The reaction Ru(tmm)(CO)3 → Ru(tmm)(CO)2* + CO (Ru(tmm)(CO)3 = tricarbonyl(trimethylenemethane)ruthenium) on OH-functionalized 4H-SiC(0001) with one group on each top-layer Si atom (at a gas pressure of 10 Pa, in a 0.98 nm² simulation cell) was studied in transition-state theory on rev-vdW-DF2//r2SCAN+rVV10 (remark: this method missed its lab check on sticking probabilities; a higher saddle may lie on the way; on the hexagonally stacked one of this polytype's two terraces), where its Arrhenius activation energy at 250 °C, relative to the adsorbed state equals 1.86 eV, its log10(k/s⁻¹) from the adsorbed state at 250 °C equals -4.7 and its log10 of the reactive uptake coefficient at 250 °C equals -19.0.
Pd on Si's site in beta-Si3N4 in P63/m (net spin 3 μB at charge -1 and 2 μB at charge -2) was studied in HSE06 + one-dimensional multiphonon theory (remark: the spin is unsure; from an extrapolated curve; other routes probably dominate; such values missed their lab check badly, and real capture can be far faster), where its σp (direct multiphonon, 300 K, q = -2) equals 7e-23 cm², its σp (direct multiphonon, 150 K, q = -2) equals 3e-23 cm², its σp (direct multiphonon, 450 K, q = -2) equals 2.6e-22 cm², its hole capture coefficient Cp at room temperature by direct multiphonon capture, initial charge state -2 equals 8.1e-16 cm³/s and its activation energy of the hole capture cross section near 300 K for charge state -2 equals 0.06 eV.
Within r2SCAN+rVV10, monolayer MoS2 on a polar monolayer of CuInP2S6 (2×2 on 1×1 cells, the polar layer strained to fit, the polar layer's dipole away from MoS2, which lies on its side without the Cu) (remark: not checked against measurements) is found to have a theoretical energy band gap of 1.06 eV.
Within LDA, wurtzite GaN with Mg on 6.25% of the cation sites and W on 2.08% of the cation sites (stress-free, one quasi-random Ga44Mg3WN48 cell) (remark: not checked against measurements) is found to have a stiffened longitudinal acoustic velocity along c of 7.79 km/s.
Within r2SCAN+rVV10, Ni5 cluster on Cu(111) (unreacted with the surface) (remark: this method missed its lab check) is found to have an energy of the heaped or upright form less the flat-lying form of 0.15 eV.
Within r2SCAN, an O vacancy holding one H in amorphous InGaZnO4 (charge 0, with H bonded to Ga at 1.73 Å, In at 2.05 Å, and 2.45 Å from the nearest O) (remark: a learned potential made the glass) is found to have a Bader charge of H of -0.52 e.
the dissociation of gaseous GaOI⁺ into GaO and I⁺ was studied in ωB97M-V//ωB97X-D3(BJ) (remark: not checked against measurements), where its energy of dissociation at 0 K equals 3.17 eV.
SiMe2(NMe2)2 adsorbed on bare Mo(110) (non-dissociative adsorption, θ = 0.89 nm⁻²) was studied in vdW-DF2 (remark: the same calculation in r2SCAN+rVV10 missed its lab check; at best metastable, as a reacted form is lower in r2SCAN+rVV10), where its binding energy to the surface (negative if bound) equals -0.80 eV.
InAs:Sn (F-43m, [Sn] = 1.1×10²¹ cm⁻³, 6.25% of the In sublattice) (without spin-orbit coupling, r2SCAN+rVV10 cell size and shape kept as before doping, periodically spaced neutral dopants) was studied in LAK on r2SCAN geometries (remark: not checked against measurements; the sampled k-points may miss some valleys), where its EF relative to the CB edge equals 1.228 eV.
Within RPBE//rev-vdW-DF2, RhCl(PF3)* → RhCl* + PF3* on CO/Rh(111) (CO precoverage = 4.0 nm⁻²) (slab area 1.01 × 10⁻¹⁴ cm² per cell) is found to have a transition-state energy relative to the adsorbed reactant of 0.73 eV, a reverse Ea relative to isolated adsorbed products of 0.81 eV and a coverage-induced shift of the transition-state energy from its clean-surface value, both relative to the gas phase of 0.62 eV.
The reaction Hf(NMe2)4 → C8H23HfN4* + H* (by C-H scission; Hf(NMe2)4 = tetrakis(dimethylamido)hafnium) at a full inhibitor layer of trimethylamine (bound by NMe3 → C3H8N* + ½ H2; 3.2 per nm²), less one molecule per cell, on bare Ru(0001) (1.57 nm² cell, gas at 10 Pa) was studied in transition-state theory on optB88-vdW//r2SCAN+rVV10 (remark: not checked against measurements; with estimated vibrations), where its Arrhenius activation energy at 250 °C, relative to the adsorbed state equals 0.68 eV, its log10(k/s⁻¹) from the adsorbed state at 250 °C equals 2.0, its log10(k_rev/s⁻¹) at 250 °C equals 7.2 and its log10 of the reactive uptake coefficient at 250 °C equals -6.8.
Within PBEsol, Ca- and Mo-codoped o-ZrO2 (Pca2₁), Ca at 3.12% and Mo at 3.12% of the cation sublattice (unstressed, disorder represented by a single Zr30CaMoO64 quasirandom cell) (remark: not checked against measurements) is found to have a mean optical dielectric constant of 5.62.
F adatom (on Se face) on free-standing Janus 2H-MoSSe monolayer was studied in r2SCAN+rVV10 (remark: such values missed their lab check), where its (1+/0) donor level above the valence band equals 0.07 eV, its donor ionization energy (1+/0) equals 1.60 eV, its ε(+1/0) vs. vacuum equals -5.81 eV, its acceptor ionization energy (0/1-) equals 0.64 eV, its (0/1-) acceptor level below the conduction band equals 1.03 eV and its ε(0/-1) vs. vacuum equals -5.24 eV.
Within HSE06 ΔSCF, a Hf atom (bonded to 7 O at 2.04 to 2.43 Å; 2.5 Å from the defect's centre; 0.7 Å into the monoclinic HfO2 from the interface) at interstitial H (charge +1; 0.4 Å into the amorphous SiO2 from the interface) in a stack of monoclinic HfO2(001) on amorphous SiO2 (remark: atoms' shifts narrowly missed their lab check; one small model of the interface; the frozen core made Hf's shifts 21% too large in test molecules) is found to have a Hf 4f BE shift vs. the same atom without the defect of 0.76 eV.
Within r2SCAN+rVV10, a single Si adatom on bare Si(100), with buckled dimers (p(2×2)) (remark: not checked against measurements) is found to have an adatom adsorption energy E_ads (gas-phase atom as zero, negative if bound) of -4.242 eV.
Within HSE06 ΔSCF on r2SCAN geometries, an In atom (with a share of the trapped electrons; neighbours O at 2.08, 2.10 and 2.12 Å; nearest metal In at 2.90 Å; 3.64 Å from the defect) at interstitial H (charge -1; as a hydroxyl; nearest metals Ga at 2.3 Å, In at 2.6 Å, Ga at 2.7 Å, In at 3.0 Å and Ga at 3.5 Å) in a-InGaO (In:Ga = 2:1) (remark: not checked against measurements; a learned potential made the glass; it may ionize in a larger cell; metals trap two of the electrons, and in HSE06 such forms are almost never as stable as charge +1; includes a lasting rearrangement of the glass; without the cell's charged background, about 0.2 eV higher per unit of positive charge) is found to have a XPS chemical shift ΔEb of the In 3d level relative to its mean in the defect-free film of -1.10 eV.